DFT results

monoclinic ordered Sn0.5Ge0.5F4 (space group C2/m, no. 12), +1% uniaxial strain along [010] by MACE-MPA-0+D3(BJ) (machine-learned potential) -> volume 13.9 Å³/atom
orthorhombic ordered W0.5Mo0.5N (space group Pmc21, no. 26), +1.5% biaxial strain in the (100) plane by SevenNet-l3i5 (machine-learned potential) -> volume 10.5 Å³/atom
orthorhombic WRuO4 (space group Cmmm, no. 65), -2.4% biaxial strain in the (001) plane by DFT-PBE -> volume 10.9 Å³/atom
Ti4C3N (space group R-3m) by GFN1-xTB (tight binding) -> volume 9.7 Å³/atom